## TaI5 adsorbed on the CH3-precovered Al-terminated Al3Ta(110) surface (7.2 CH3/nm²), surface cell area 1.4 nm²
RPBE//rev-vdW-DF2 results
remark: the same calculation in rev-vdW-DF2 missed its lab check on clean surfaces; an adsorbed state may be short-lived; the layer has a lower arrangement that the search missed; it binds differently on the clean surface
change in E_ads with respect to the pristine surface (positive = less strongly bound): 1.60 eV